First-principles data

wurtzite aluminum nitride (P6₃mc, No. 186), Cl_N defect, charge -1, spin 1/2, about Cs symmetry, nucleus: N with 4 Al at 1.88 to 1.99 Å, 1.99 Å from the atom with the most spin, mean of 2 alike
functional: r2SCAN on HSE06 geometries
remark: in a test radical the isotropic part was over 25% off the all-electron value
a_iso(¹⁴N): 15.5 MHz
axial part b of the ¹⁴N hyperfine interaction (A∥ = a_iso + 2b): 1.15 MHz

hexagonal gallium(III) nitride, Co_Ga defect, charge -1, spin 3/2, about C3v symmetry, nucleus: N with 3 Ga at 1.91 Å and 1 Co at 2.03 Å, 2.03 Å from the atom with the most spin, mean of 4 alike
functional: r2SCAN on HSE06 geometries
remark: in a test radical the isotropic part was over 25% off the all-electron value
a_iso(¹⁴N): 5.98 MHz
axial part b of the ¹⁴N hyperfine interaction (A∥ = a_iso + 2b): 1.03 MHz